[r²SCAN] Rh impurity at the bcc-Mo Σ13(510)[001] STGB, solute concentration at the boundary of 1 atom/0.76 nm² (remark: only its sign was checked against measurements): Rice-Wang change in work of separation per solute atom, solute at its most stable site on either fracture surface (negative if embrittling) = -0.80 eV, ΔW_sep per unit area with the solute on its preferred fracture surface, at the most stable site = -0.17 J m⁻²